At the PET-OMAD-S (machine-learned potential) level, WRu2Ga (space group P4/mmm) shows a formation energy from the elements of -0.19 eV per atom.

At the PBEsol level, YMnPt6 (space group P4/mmm) shows an electronic DOS in a window of about ±0.4 eV centered on the Fermi energy of 0.749 states/eV per atom, a degree of spin polarisation around E_F of 17.58 % and a largest local spin magnetic moment μ_spin of 3.795 Bohr magnetons.

According to r2SCAN, Zn2Al3GaSe8 (space group R-3m) has a CBM effective mass of 0.24 m_0.

At the r2SCAN+rVV10 level, neutral antisite Y on the Mo sublattice (Y_{Mo}) in Chevrel-phase YMo6S8 (30-atom supercell, elemental reference states) shows a defect formation enthalpy ΔH_f of -0.37 eV.